rutile-type RhO2 was studied in r2SCAN, where its density equals 7.18 g/cc, its energy relative to the most stable decomposition products equals -211 meV atom⁻¹, its atomisation energy per atom equals 4.65 eV per atom and its density of states at the Fermi energy equals 0.43 per eV per atom. Experiment gives it a density of 7.2 g/cm³.
Fe6Ga2Al in P-3m1 was studied in r2SCAN, where its density equals 7.47 g/cc, its energy relative to the most stable decomposition products equals 85 meV atom⁻¹, its atomisation energy per atom equals 4.21 eV per atom and its density of states at the Fermi energy equals 0.91 per eV per atom.
Co3Ga2 in R-3m was studied in r2SCAN, where its density equals 8.07 g/cc, its energy relative to the most stable decomposition products equals 68 meV atom⁻¹, its atomisation energy per atom equals 4.05 eV per atom and its density of states at the Fermi energy equals 0.84 per eV per atom.
Within PBEsol, Sc2RuIn in P4/mmm is found to have a density of 6.75 g/cc, an energy relative to the most stable decomposition products of -28 meV atom⁻¹ and a density of states at the Fermi energy of 0.34 per eV per atom.